Q: What does r²SCAN+rVV10 give for trigonal Mg2ZrBr6 (#164)?
A: The E_f is -1.6 eV per atom.

Q: What does r2SCAN give for Th3Ge2Se2 (I213)?
A: The E_f is -1.4 eV per atom.

Task: estimate the the learned potential PET-MAD, at its own relaxed structure and not DFT's result for hexagonal HfPtGa (#186).
Answer: equilibrium volume predicted by a machine-learned interatomic potential 18.78 Å³/atom, formation energy ΔEf with structures relaxed and evaluated by a machine-learned interatomic potential -0.943 eV per atom and energy relative to competing phases from a machine-learning potential at its own optimized geometries 104 meV per atom

Task: estimate the r2SCAN result for tetragonal Zr4NiCu (#97).
Answer: compression modulus 118 GPa

Q: What does the spins' linear response (PBE+U, then linear spin waves) give for tetragonal GdReO4Br2 (#119) (transition: Néel)?
A: The linear-response magnon bandwidth W is 0.000 meV and the spin-wave velocity vsw from linear-response theory is 0.1 km/s.

Q: What does r²SCAN+U give for monoclinic LiFeGe2O6 (#15)?
A: The net magnetic moment μ is 0.0 μ_B/atom.

Q: What does r²SCAN+rVV10 give for Co(OH)2 (P-3m1)?
A: The mean atomic volume is 8 Å³/atom.

Q: What does r²SCAN+rVV10 give for hexagonal RbMnBr3 (#194)?
A: The density is 4.18 g/cm³, the E_compound − E_competing phases is -17 meV per atom and the E_coh is 3.31 eV per atom.
As measured, it has a density of 4 g/cm³ (CsNiCl3 type, X-ray diffraction).

Q: What does r2SCAN give for Lu5IrBi2 (I4/mcm)?
A: The net magnetic moment μ is 0.0 μ_B/atom.

Task: estimate the r²SCAN+rVV10 result for rhombohedral K2CaY2Se5 (#160) (remark: the crystal is unstable).
Answer: energy to release solid Se 4.01 eV per Se atom

Q: What does HSE06 give for LaAcN3 (I213)?
A: The calculated direct band gap is 0.83 eV.

Q: What does r2SCAN give for tetragonal KSrMn3As3 (#129)?
A: The largest site-resolved magnetic moment is 3.94 μ_B, the magnetic polarization J is 0.00 T and the E(lowest non-FM order) − E(FM) is -428 meV per magnetic atom.

Q: What does HSE06 give for monoclinic SnPO3F (#9)?
A: The calculated VBM–CBM gap is 4.5 eV.

Q: What does r2SCAN give for orthorhombic GdOs2CP (#63)?
A: The mean atomic volume is 15 Å³/atom.

Q: What does HSE06 give for rhombohedral RbBr3 (#166)?
A: The calculated VBM–CBM gap is 3.2 eV.

Task: estimate the PBE result for tetragonal LiPdHg2Bi2 (#93).
Answer: net magnetic moment μ 0.0 μ_B/atom

Q: What does DD-r²SCANH give for zircon-type ScVO4?
A: The DD-r²SCANH direct–fundamental gap difference Eg,dir − Eg is 0.00 eV.

Task: estimate the PBE result for orthorhombic Hf2IrGe (#36).
Answer: calculated VBM–CBM gap 0.0 eV

Q: What does r²SCAN+U give for monoclinic YFe2O4 (#11)?
A: The E_f is -2.4 eV per atom.

Task: estimate the r2SCAN result for B20 CoGe.
Answer: shear modulus 86 GPa and Young's modulus of elasticity 221 GPa

Q: What does PBE give for orthorhombic Rb2Mn3Cl12 (#69)?
A: The mean atomic volume is 28 Å³/atom.

Task: estimate the r2SCAN result for cubic RuZn2H6 (#225).
Answer: net magnetic moment μ 0.0 μ_B/atom

Task: estimate the r2SCAN result for cubic Mg2CoH6 (#225).
Answer: H s-projected DOS at the Fermi energy 0.044 per eV per atom of any kind

Task: estimate the HSE06 result for Ga2SnTe3 (R3m).
Answer: calculated VBM–CBM gap 0.6 eV

Q: What does r2SCAN give for orthorhombic Ca3Ni9Zn4In2 (#38)?
A: The mean atomic volume is 16 Å³/atom.

Task: estimate the r2SCAN result for cubic Sr2AuP (#225).
Answer: E_f -1.0 eV per atom

Task: estimate the r2SCAN result for tetragonal Sc2AsS (#123).
Answer: E_f -1.9 eV per atom

Task: estimate the r2SCAN result for rhombohedral K2LiAl3F12 (#166).
Answer: mean atomic volume 13 Å³/atom

Task: estimate the r²SCAN+rVV10 result for tetragonal RbNi2Se2 (#139).
Answer: E_f -0.6 eV per atom

Q: What does HSE06 give for orthorhombic Cd2SeS2I2 (#38)?
A: The net magnetic moment μ is 0.0 μ_B/atom.

Task: estimate the r2SCAN result for RbLuInF7 (P63).
Answer: E_f -3.5 eV per atom

Q: What does PBE give for orthorhombic La2Co3 (#64)?
A: The net magnetic moment μ is 0.0 μ_B/atom.